Crystal, System, Theory, Remark, "Si 2p3/2 core-level binding energy (CLBE, Fermi-level reference, aligned to one measured peak) [eV]", Si 2p3/2 core-level shift with respect to the substrate line [eV]
clean CoSi2(111) with the surface stacking sequence Si/Co/Si, "surface Si atom (bonded to 3 Co and 3 Si, and to C of the adsorbate; 0.1 Å below the adsorbate-free surface's top heavy atom) beside intact adsorbed Pt(MeCp)Me3, adsorbed at an areal density of 0.91/nm²", RPBE ΔSCF on r2SCAN+rVV10 geometries, "its lab check passed, but had no case like this", 99.25, -0.24